PBEsol on r²SCAN+rVV10 geometries run on isolated slab with 7 metal-atom layers built from bulk P21/c ZrO2 in the (011) orientation, no adsorbates (remark: not checked against measurements) finished: surface energy (mean of both faces) = 1.64 J/m², energy relative to the bulk monoclinic (P21/c) phase = 553.2 meV per cation, magnitude of the difference between its faces' vacuum levels = 0.37 eV
ωB97M-V//ωB97X-D3(BJ) run on gaseous Ga(CH2tBu)Cl2, name: dichloro(neopentyl)gallium finished: change in the cation's energy on relaxing from the neutral's geometry = -0.80 eV
r²SCAN+rVV10 run on amorphous HfO2 with an initial OH coverage of 6.7 nm⁻², after substitution of 0.8 OH/nm² by Cl, surface area of 1.20 nm² per cell (remark: one patch of a glass that a learned potential made) finished: shift of the vacuum level from the unmodified surface (against the potential deep in the slab) = 0.63 eV
r2SCAN run on amorphous 4:2:3 indium-gallium-zinc oxide, O atom (bonded to 2 In and 2 Zn; 3.76 Å from the defect) at an O vacancy holding two H (charge +2; as one H on metal and a hydroxyl; the missing O was bonded to 3 In and 1 Zn; nearest metals In at 2.0 Å, Zn at 2.1 Å, In at 2.3 Å, In at 2.7 Å and Ga at 3.1 Å) (remark: such values missed their lab check; a learned potential made the glass) finished: quadrupole coupling C_Q of ¹⁷O = -2.75 MHz, field-gradient asymmetry η = 0.35